DFT results

formula & functional & density of states N(E) averaged over approximately E$_{F}$ ± 0.2 eV [states/eV per atom] & average band velocity magnitude at E$_{F}$ [10⁵ m/s] \\
\hline
B2 PtTi & PW91+SOC & 1.483 & 3.441 \\